We ran r²SCAN+rVV10 + harmonic transition-state theory on rescaled r²SCAN geometries and vibrations on diffusion of interstitial nitrogen in titanium (Ti) in P63/mmc, no. 194 (in the slowest direction, along [001]) (remark: the same calculation in r2SCAN missed its lab check on diffusivities) and found that its log10 diffusivity (m²/s, T = 100 °C) is -39.7, its log10 diffusivity (m²/s, T = 400 °C) is -24.6, its log10 diffusivity (m²/s, T = 800 °C) is -17.6, its activation energy for diffusion from the Arrhenius slope at 400 °C is 2.51 eV and its log₁₀[D₀/(m² s⁻¹)] at 400 °C is -5.9.

We ran r²SCAN + one-dimensional multiphonon theory with HSE06 coupling on zirconium-site vanadium in m-zirconium(IV) oxide (net spin 1 μB at charge 0 and 2 μB at charge -1) (remark: the host also self-traps holes; from an extrapolated curve; other routes probably dominate; such values missed their lab check badly, and real capture can be far faster) and found that its σp (direct multiphonon, 300 K, q = -1) is 7.2e-18 cm².

We ran LAK on r²SCAN geometries on an O atom (neighbours Zn at 1.87 Å (which has 4 O), Zn at 1.89 Å (4 O), In at 2.02 Å (6 O); 2.35 Å from the defect) at an O vacancy holding two H (charge 0; as two H on metals; the missing O was bonded to 2 In and 2 Zn; nearest metals Zn at 2.1 Å, Zn at 2.1 Å, In at 2.2 Å, In at 2.8 Å and Zn at 3.2 Å) in In-Zn-O in the amorphous phase (In:Zn at. ratio 1:5) (remark: such values missed their lab check; a learned potential made the glass) and found that its ¹⁷O quadrupole coupling C_Q (eQV_zz/h) is 4.27 MHz and its quadrupolar asymmetry parameter ηQ is 0.49.

When a single Pt adatom on Cu(110) under 1.5% of biaxial compression is calculated with transition-state theory on r²SCAN+rVV10 (remark: not checked against measurements), the hopping rate per path in the easiest direction at 25 °C is 6200 s⁻¹, the hopping rate per path in the easiest direction at 100 °C is 310000 s⁻¹, the hopping rate per path in the easiest direction at 250 °C is 2.7e+07 s⁻¹ and the hopping rate per path in the easiest direction at 400 °C is 3.3e+08 s⁻¹.

We ran ωB97M-V/SMD//B3LYP-D4 with no outer waters on aqueous [Ce(C2O4)2(OH)(H2O)2]²⁻ (distorted capped trigonal prismatic, doublet, ligand bound by 4 carboxyl O; ligand, in any protonation state: oxalate) and found that its lowest Wiberg bond index (WBI) among the Ce–carboxyl O bonds is 0.39, its greatest Wiberg BO of any Ce–O(carboxy) bond is 0.41, its cerium–hydroxo Wiberg bond order (WBO) is 0.66, its minimum cerium–water Wiberg bond index is 0.15 and its greatest Ce–Ow Wiberg index among the water ligands is 0.25.

We ran rev-vdW-DF2 on the elementary step SiHCl3* → SiCl3* + H* on the Si termination of NbSi2(10-12) at 5.2 nm⁻² I precoverage (1.53 nm² cell) and found that its breaking Si-H bond distance at the TS is 1.64 Å, its abs(ν_imag) at the TS, rigid slab is 173 cm⁻¹, its net QTAIM charge on the adsorbate in the transition state is -0.36 e and its ΔZPE‡ (forward) is -0.10 eV.

When oxygen-site fluorine paired with gallium-site lithium (F_O–Li_Ga) in beta-gallium sesquioxide in C2/m, no. 12 (charge +2, spin 3/2, on the Ga site with 4 O at a mean 1.84 Å and the O site with 4 Ga at a mean 2.01 Å, about Cs symmetry, nucleus: F with 1 Li at 1.79 Å and 1 Ga at 2.10 Å, part of the defect, 3.24 Å from the atom with the most spin) is calculated with r²SCAN on HSE06 geometries (remark: the ground state is unsure; in a test radical the isotropic part was over 25% off the all-electron value), the isotropic ¹⁹F hyperfine coupling constant is -5.07 MHz and the ¹⁹F axial hyperfine parameter (A∥ − a_iso)/2 is 2.05 MHz.

When a free-standing 2 nm diameter [110] nanowire of MoSi2 in I4/mmm (106 atoms per repeat, as Mo36Si70) is calculated with PBEsol on rescaled r²SCAN geometries (remark: functionals differ widely on its moments; its moments gain little, and may vanish with more k-points), the N(EF) is 0.414 states/(eV atom).

We ran r²SCAN+rVV10 on the band of the rock of CH3 bonded to N (the highest in wavenumber of 3 such; one mode per cell) at the reacting site after the step SiMe3* → SiMe2* + Me* (earlier: SiMe3(NMe2) dissociates at its bond to NMe2) on clean Ir(111) (1.0 nm² cell) (remark: the product may have lower forms) and found that its relative contribution of the named vibration to the band is 67 %.

When polar orthorhombic (Pca21) HfO2 with Ti on 12.5% of the cation sites ((001) film at +2% biaxial strain, one quasi-random Hf28Ti4O64 cell, uniform polarization reversal with the polar and spacer layers swapping roles) is calculated with r²SCAN+rVV10, the volume per cation site at the transition state is 33.65 Å3 and the theoretical bandgap (at the transition state) is 3.38 eV.

When In2SeTe2 monolayer, α-In2Se3 structure, selenium-indium-tellurium-indium-tellurium from the bottom (the polar form is the one with its fourfold metal below, in the reversed form with its fourfold metal above, on the polar form's lattice) is calculated with LDA (remark: not checked against measurements), the VB edge position relative to E_vac on the upper side is -4.688 eV and the E_CBM w.r.t. the vacuum above the top surface is -4.072 eV.

We ran DD-r²SCAN on zinc-site magnesium paired with a missing indium atom (Mg_Zn–v_In) in indium gallium zinc oxide (InGaZnO4) in P2/m, no. 10 (with its cations ordered, on the In site with 6 O neighbours at a mean 2.19 Å, net spin 2 μB at charge -1 and 1 μB at charge -2) (remark: the same atoms are lower as another defect) and found that its transition level ε(1-/2-) measured from the VBM is 2.00 eV and its transition level ε(1-/2-) measured down from the CBM is 2.08 eV.

When the gas-phase ion-pair formation e⁻ + Hf(OMe)4(SMe2) → Hf(OMe)4⁻ + Me2S⁺ + e⁻ is calculated with B2GP-PLYP-D3(BJ)//ωB97X-D3(BJ) (remark: not checked against measurements), the thermodynamic threshold (T = 0 K) is 9.83 eV.

We ran DD-r²SCAN on silicon-site cobalt (Co_Si) in 3C-carborundum in F-43m, no. 216 (net spin 0 μB at charge +1 and 1 μB at charge 0) and found that its mass-weighted structural difference ΔQ = (Σ mi ΔR_i²)^½ between charge states +1 and 0 is 0.83 amu^½ Å and its largest atom displacement on changing charge state, +1/0 is 0.11 Å.

We ran PBEsol on HSE06 geometries on Ba on Hf's site next to Nb on Hf's site in monoclinic HfO2 in P21/c (charge 0, spin 1/2, about C1 symmetry, nucleus: Ba with 8 O at 2.41 to 3.27 Å, part of the defect, 4.42 Å from the atom with the most spin) (remark: this charge is never the stable one; the isotropic part lacks core polarization) and found that its isotropic ¹³⁷Ba hyperfine coupling a is 76.2 MHz and its anisotropic ¹³⁷Ba hyperfine parameter b (A∥ = a + 2b) is 33.0 MHz.

We ran r²SCAN on r²SCAN+rVV10 geometries on the reaction Si-O + H2 → Si-H + H-O of one molecule with one Si-O bond in a-SiO_x with x = 1.5 (simulation cell: Si44O66) (lowest found in a search over such bonds) (remark: barely checked against measurements; the glass is a bond-switching model; probably about 0.2 eV too low, to judge by coupled cluster on molecules) and found that its ΔE‡ (relative to the separated gas molecule and glass) is 1.91 eV.

When an In atom (with a share of the trapped electrons; neighbours O at 2.08, 2.30, 2.30, 2.37 and 2.51 Å; nearest metal In at 2.72 Å; 4.16 Å from the defect) at interstitial H (charge -1; as a hydroxyl; nearest metals Ga at 2.3 Å, Zn at 2.6 Å, Ga at 2.6 Å, In at 2.8 Å and In at 2.8 Å) in amorphous In-Ga-Zn oxide (In:Ga:Zn = 2:1:3) is calculated with r²SCAN (remark: not checked against measurements; a learned potential made the glass; metals trap two of the electrons, and in HSE06 such forms are almost never as stable as charge +1; includes a lasting rearrangement of the glass; without the cell's charged background, about 0.2 eV higher per unit of positive charge; with the core hole its sign may differ), the initial-state indium 1s core-electron binding energy minus its mean value in the film without defects is 0.25 eV and the In 1s BE shift (initial state only, same atom, defective minus pristine) is 0.17 eV.

When the band of the bend of CH bonded to two C and Hf (the highest in wavenumber of 4 such; 2 modes per cell) at the reacting site after the step O-H* + Hf(MeCp)2Me(OMe) → O-Hf(MeCp)2Me* + MeOH on α-cristobalite SiO2(101) surface with 4.9 single silanol groups per nm² (1.6 nm² cell) is calculated with rev-vdW-DF2 (remark: such values missed their lab check in r2SCAN+rVV10; the product may have lower forms), the intensity-weighted harmonic frequency ΣI_iω_i/ΣI_i is 1224 cm⁻¹.

We ran r²SCAN on germanium-site iridium (Ir_Ge) in rutile germanium(IV) oxide in P42/mnm, no. 136 (in its lowest form at each charge) (remark: the supercell may bias an open shell's anisotropy; not checked against measurements) and found that its minimum eigenvalue of the elastic dipole tensor P(q = +1), electron chemical potential at the VBM (positive for a defect that expands the host) is 5.4 eV, its middle principal elastic dipole moment at charge +1, Fermi level at VBM (sign convention: positive expands the crystal) is 6.2 eV and its maximum eigenvalue of the elastic dipole tensor Pij for q = +1 and EF = E_VBM (positive = expansive) is 13.1 eV.

When an ordered alloy with Te substituting for 1 of 16 Mo atoms in molybdenum (Mo) in Im-3m, no. 229 (neutral Mo15Te cell of symmetry Pm-3m, in tension along [100], other stresses relaxed) is calculated with RPBE, the true stress at 15% tensile strain is 19.4 GPa.

We ran RPBE//rev-vdW-DF2 on the decomposition Al(C2H5)3I* → Al(C2H5)2I* + C2H5* on θ-CuAl2(101) with Al/Cu termination (remark: the surface itself rearranges; the barrier may be too low, as DFT didn't follow the whole path) and found that its reaction barrier measured from the adsorbed reactant is 0.58 eV.

We ran HSE06 on antimony-site indium (In_Sb) in BiSbTe3 in P2/m, no. 10 (an ordered alloy) (remark: a further charge may be stable; a charge may not be stable; this method missed its lab check) and found that its maximum stable charge state is 0.00 e.

When a bilayer of GaSe-type Ga2SSe (S-Ga-Ga-Se from the bottom) sliding from AbbA BccB to AbbA CaaC stacking (sites lettered from the bottom, anions in capitals) is calculated with rev-vdW-DF2 (remark: not checked against measurements), the a (constrained to the monolayer lattice constant aML) is 3.693 Å, the change in the electrostatic potential step (top vacuum minus bottom vacuum) is 35.6 mV and the 2D ferroelectric polarization (half the magnitude of the out-of-plane dipole change per area on switching) is 0.158 pC/m.

We ran HSE06 on F-decorated Ge dangling bond with three Ge back-bonds near the nitrided GeO2/Ge(001) interface (0.9 Å into the Ge from interface 2) (remark: one site in one model) and found that its spin-only total magnetic moment of the supercell, charge state 0 is 0.00 μ_B, its shortest interatomic distance from the F atom to a bonded neighbour, Ge, charge state 0 is 1.761 Å and its IAO charge of the F atom, charge state 0 is -0.52 e.